Crystal & Symmetry & Theory & Remark & Result \\
\hline
CsHfHTe2 & P21/m & r2SCAN+rVV10 & - & Cs 5p orbital occupancy per atom 6.0; centroid of the occupied Cs 5p PDOS (E$_{VBM}$ = 0) -8.32 eV; Hf 5d orbital occupancy per atom 2.7; H 1s orbital occupancy per atom 1.3; centroid of the occupied H 1s PDOS (E$_{VBM}$ = 0) -2.56 eV; Te 5s orbital occupancy per atom 1.8 \\
tetragonal diiron boride & - & r2SCAN & - & average Bader volume per Fe atom 9.7 Å^3; average Bader volume per B atom 8.1 Å^3 \\
TaRu$_6$Al$_5$ & Cmmm & r2SCAN & metallic, and in good metals electrons carry most of the heat & bulk-to-shear modulus ratio 1.91; P-wave velocity V$_P$ 6.50 km s⁻¹; sound velocity v$_T$ (shear mode) 3.61 km s⁻¹; mean sound velocity v$_m$ 4.02 km s⁻¹; θ$_D$ 501 K; κ$_{min}$ 1.3 W/(m K) \\
Ba$_2$HCl$_2$F & P4/nmm & r2SCAN & - & average Bader volume per Ba atom 25.3 Å^3; average Bader volume per H atom 12.2 Å^3; average Bader volume per Cl atom 31.6 Å^3; average Bader volume per F atom 14.2 Å^3 \\